| compound | symmetry | system | experiment | theory | formation energy per atom [eV/atom] |
|---|---|---|---|---|---|
| Pb<sub>5</sub>Sn<sub>2</sub>Se<sub>7</sub> | Immm | Immm-ordered, unlike-pair fraction 48% | - | SOGGA11 | -0.5 |
| K<sub>2</sub>FeO<sub>4</sub> | Cmcm | - | K2FeO4 (Pnma): formation enthalpy -1027 kJ/mol | DFT (PBEsol) | -1.5 |
| CsY2TlSe4 | P-6m2 | - | - | DFT (r2SCAN) | -1.8 |
| Ga<sub>3</sub>Al<sub>4</sub>P<sub>6</sub>N | R3m | - | - | PET-MAD-S 1.6 (machine-learned potential) | -0.5 |